Simulation summary

| Formula | Symmetry | Functional | Remark | Result |
|---|---|---|---|---|
| Sc3AlO | No. 194 | r²SCAN+rVV10 | - | cell volume per atom 17 Å³/atom |
| Ca10V6O25 | No. 174 | r2SCAN | - | total magnetic moment per atom 0.0 Bohr magnetons per atom |
| TlAu(CN)4 | No. 12 | r2SCAN | - | theoretical density 4.04 g/cm^3; decomposition energy ΔEd (compound minus competing phases) 507 meV per atom; crystal binding energy relative to isolated atoms 5.02 eV atom⁻¹ |
| NaSn2Br5 | C2/c | r²SCAN+rVV10 | - | theoretical density 4.57 g/cm^3; decomposition energy ΔEd (compound minus competing phases) 14 meV per atom; crystal binding energy relative to isolated atoms 2.99 eV atom⁻¹ |
| BiO(IO3) | No. 14 | r²SCAN+D4 | - | B0 64 GPa |
| MgGa2Ge2O8 | No. 14 | r2SCAN | - | theoretical density 5.08 g/cm^3; crystal binding energy relative to isolated atoms 4.98 eV atom⁻¹ |
| SiOS | No. 24 | HSE06, on the structure from r²SCAN, of the electrons alone, at long wavelengths | - | birefringence Δn calculated with HSE06 0.133; refractive index n (HSE06) 1.819 |
| CsYO2 | No. 194 | r2SCAN | - | calculated VBM–CBM gap 3.4 eV |
| TiMoS | No. 129 | r²SCAN+D4 | - | enthalpy of formation -1.0 eV atom⁻¹ |
| perovskite CsCaCl3 | - | time-dependent LDA | - | main peak position of the TDDFT energy-loss function 20.3 eV |
| Ca5Rh6Sb6 | No. 229 | r2SCAN | - | enthalpy of formation -0.8 eV atom⁻¹ |
| brucite-type Zn(OH)2 | - | r²SCAN+rVV10 | - | total magnetic moment per atom 0.0 Bohr magnetons per atom |
| Ti5Rh4Cd7 | No. 123 | r2SCAN | the magnetic order is undecided | maximum local magnetic moment 0.80 μ_B; spontaneous magnetization 0.00 T; unsigned degree of spin polarisation at EF 0.0 %; energy gain of the FM state over the most stable alternative spin configuration -1 meV per magnetic atom |
| AgCuS | No. 67 | r2SCAN | - | enthalpy of formation -0.2 eV atom⁻¹ |
| Cs2NaAsO4 | No. 11 | r2SCAN | - | electronic dielectric constant 2.75; min ω_opt(Γ) 41 cm^-1; highest zone-centre phonon wavenumber with the longitudinal-optical (LO) correction 836 cm^-1; mean infrared-active phonon frequency 97 cm^-1 |
| CaAu2 | No. 74 | r²SCAN+rVV10 | - | enthalpy of formation -0.7 eV atom⁻¹ |